compound  symmetry  system  method  remark  result
MoWS₄  -  2D form, in-plane ε_xx = ε_yy = +1%  PBE  -  mean distance to the nearest neighbour 2.421 Å; height between the outermost atoms 3.114 Å; shortest distance from Mo to its first shell of neighbours 2.423 Å; longest distance from Mo to its first shell of neighbours 2.430 Å
RuNbO4  Cmmm  +2.4% biaxial strain in the (100) plane, other dimensions held  PBEsol  -  mean distance to the nearest neighbour 2.017 Å; shortest distance from Ru to its first shell of neighbours 2.009 Å; longest distance from Ru to its first shell of neighbours 2.077 Å
Mo₃TiC₄  C2/m  +1% (001) biaxial strain, out-of-plane dimension fixed  PBEsol  -  mean distance to the nearest neighbour 2.145 Å; shortest distance from Mo to its first shell of neighbours 2.127 Å; longest distance from Mo to its first shell of neighbours 2.211 Å
ZrAl₂SrO₆  R32  constrained to the BaAl₂ZrO₆ lattice  PBEsol  -  mean distance to the nearest neighbour 1.991 Å; mean distance from the Sr site to its 12 nearest neighbours 2.709 Å
GaP  -  sheet  PBE  -  mean distance to the nearest neighbour 2.265 Å; height between the outermost atoms 0.000 Å; lattice constant a 3.924 Å; mean distance from the P site to its 3 nearest neighbours 2.265 Å
AlCu₂ScO₄  C2/m  shear strain of +4.5% between the [010] and [100] directions  PBEsol  -  mean distance to the nearest neighbour 1.882 Å; shortest distance from Cu to its first shell of neighbours 1.846 Å; longest distance from Cu to its first shell of neighbours 1.848 Å
Pb₅SSeTe₃  I4mm  +1.6% axial strain along [001] at fixed cross-section  PBE  -  mean distance to the nearest neighbour 3.045 Å; shortest distance from Se to its first shell of neighbours 2.919 Å; longest distance from Se to its first shell of neighbours 3.434 Å
PbTaS₂  P6₃/mmc  -2.4% (0001) biaxial strain, out-of-plane dimension fixed  PBE  -  mean distance to the nearest neighbour 2.582 Å; shortest distance from S to its first shell of neighbours 2.467 Å; longest distance from S to its first shell of neighbours 2.467 Å
V₂CP  P6₃/mmc  constrained to the Nb₂CP lattice  r²SCAN  -  mean distance to the nearest neighbour 2.301 Å; mean distance from the V site to its 3 nearest neighbours 2.193 Å
TaNb2AsP2  Cm  +2% uniaxial strain along [100], other dimensions held  PBE  -  mean distance to the nearest neighbour 2.569 Å; shortest distance from Ta to its first shell of neighbours 2.564 Å; longest distance from Ta to its first shell of neighbours 2.655 Å
orthorhombic tridymite (SiO2)  C2221  +2% uniaxial strain along [010], other dimensions held  PBE  -  mean distance to the nearest neighbour 1.621 Å; shortest distance from Si to its first shell of neighbours 1.617 Å; longest distance from Si to its first shell of neighbours 1.627 Å
Nb₂ScKO₆  Amm2  constrained to the KScTi₂O₆ lattice  PBEsol  -  mean distance to the nearest neighbour 2.017 Å; mean distance from the Nb site to its 6 nearest neighbours 1.948 Å
Pd₂GeSi  P2₁  +1.6% (001) biaxial strain, out-of-plane dimension fixed  PBEsol  -  mean distance to the nearest neighbour 2.507 Å; shortest distance from Ge to its first shell of neighbours 2.638 Å; longest distance from Ge to its first shell of neighbours 3.401 Å
WO₂  -  2D form  PBE  -  mean distance to the nearest neighbour 2.051 Å; height between the outermost atoms 2.474 Å; lattice constant a 2.834 Å; mean distance from the O site to its 3 nearest neighbours 2.051 Å
Ga₂TeSe  -  2D form, ΔL/L_0 = +2% along the in-plane direction orthogonal to a shortest lattice vector, other dimensions clamped  r²SCAN  -  mean distance to the nearest neighbour 2.509 Å; height between the outermost atoms 4.809 Å; shortest distance from Te to its first shell of neighbours 2.636 Å; longest distance from Te to its first shell of neighbours 2.646 Å
Cs4Si3Se3  Fmm2  on the lattice of Cs4Si3Te3  r²SCAN  -  mean distance to the nearest neighbour 2.926 Å; mean distance from the Se site to its first shell of neighbours 2.489 Å
zinc-blende CdTe  F-43m  +1.6% uniaxial strain along [001], other dimensions held  PBE  -  mean distance to the nearest neighbour 2.871 Å; shortest distance from Te to its first shell of neighbours 2.871 Å; longest distance from Te to its first shell of neighbours 2.871 Å
GaSbSeTe2  -  sheet  PBE  -  mean distance to the nearest neighbour 2.610 Å; height between the outermost atoms 8.710 Å; lattice constant a 4.238 Å; lattice constant b 6.894 Å; mean distance from the Ga site to its 6 nearest neighbours 2.994 Å
Co₂Fe  C2/m  +1.5% axial strain along [001] at fixed cross-section  PBEsol  -  mean distance to the nearest neighbour 2.450 Å; shortest distance from Co to its first shell of neighbours 2.430 Å; longest distance from Co to its first shell of neighbours 2.570 Å
VZrS₄  -  2D form  PBEsol  -  mean distance to the nearest neighbour 2.403 Å; height between the outermost atoms 2.977 Å; lattice constant a 3.407 Å; lattice constant b 5.918 Å; mean distance from the Zr site to its 6 nearest neighbours 2.518 Å
TiZrO₄  C2/m  +1.5% (010) biaxial strain, out-of-plane dimension fixed  PBEsol  -  mean distance to the nearest neighbour 1.918 Å; shortest distance from O to its first shell of neighbours 1.758 Å; longest distance from O to its first shell of neighbours 2.225 Å
ScGaBAs₃  P6₃mc  constrained to the GaAlBAs₃ lattice  PBE+D3(BJ)  -  mean distance to the nearest neighbour 2.456 Å; mean distance from the Sc site to its first shell of neighbours 2.642 Å
Ni₂Co₃Pd₅  Cmmm  constrained to the Fe₅Co₃Ni₂ lattice  PBE  -  mean distance to the nearest neighbour 2.467 Å; mean distance from the Pd site to its 12 nearest neighbours 2.554 Å
In2Sb2PAs3  Pmm2  +2.25% shear strain between [010] and [001]  PBEsol  -  mean distance to the nearest neighbour 2.706 Å; shortest distance from Sb to its first shell of neighbours 2.677 Å; longest distance from Sb to its first shell of neighbours 3.149 Å
CdMg₁₄Sb  P-6m2  -  PBE  doubtful: the k-mesh, or the interpolation on it, may be too coarse  mean distance to the nearest neighbour 3.150 Å; lattice constant a 6.391 Å; lattice constant c 10.28 Å
Al2MnNi  P4/mmm  -4.5% biaxial strain in the (100) plane, other dimensions held  PBE  -  mean distance to the nearest neighbour 2.451 Å; shortest distance from Mn to its first shell of neighbours 2.508 Å; longest distance from Mn to its first shell of neighbours 2.801 Å
Ni₆ZrSi₆  P6/mmm  +1.5% axial strain along [0001] at fixed cross-section  r²SCAN  -  mean distance to the nearest neighbour 2.392 Å; shortest distance from Zr to its first shell of neighbours 2.633 Å; longest distance from Zr to its first shell of neighbours 3.119 Å
Ge₃Sn  P2₁/m  +1.6% (001) biaxial strain, out-of-plane dimension fixed  r²SCAN  -  mean distance to the nearest neighbour 2.552 Å; shortest distance from Sn to its first shell of neighbours 2.605 Å; longest distance from Sn to its first shell of neighbours 2.743 Å
CdMnTe2  Cm  +3% uniaxial strain along [100], other dimensions held  PBEsol  -  mean distance to the nearest neighbour 2.724 Å; shortest distance from Mn to its first shell of neighbours 2.690 Å; longest distance from Mn to its first shell of neighbours 2.729 Å
WC-type NbN  -  constrained to the WN lattice  PBEsol  -  mean distance to the nearest neighbour 2.185 Å; mean distance from the Nb site to its 6 nearest neighbours 2.185 Å
Al₂PAs  R3m  constrained to the Ga₂PAs lattice  PBEsol  -  mean distance to the nearest neighbour 2.381 Å; mean distance from the Al site to its 4 nearest neighbours 2.402 Å
Rb2O6IBr  Cm  -  PBEsol  doubtful  mean distance to the nearest neighbour 2.010 Å